| Crystal | Space group | System | Method | Remark | Calculated E$_{g}$^dir [eV] |
|---|---|---|---|---|---|
| LiNaO$_{6}$Ta$_{2}$ | R3, rhombohedral | - | PBE | - | 3.370 |
| GeC | P3m1 | -1.5% biaxial strain in the (0001) plane | GFN1-xTB (tight binding) | - | 3.179 |
| MoS$_{2}$Se$_{2}$W | - | sheet | HSE06 | - | 2.294 |
| AsGe$_{2}$SbTe$_{5}$ | P3m1, trigonal | - | HSE06@PBE | - | 0.438 |
| BInP$_{2}$ | R3m, rhombohedral | +2.4% (0001) biaxial strain | PBE+D3(BJ) | doubtful: the gap is so narrow that the bands may be crossed or inverted | 0.097 |
| AlInO$_{3}$ | C2/m, monoclinic | - | HSE06@PBE | - | 3.992 |
| normal spinel Mg$_{2}$O$_{4}$Sn | - | at 2.5 gigapascals | HSE03 | - | 3.519 |
| HfO$_{6}$Zr$_{2}$ | Immm, orthorhombic | - | PBE0@PBE | - | 6.315 |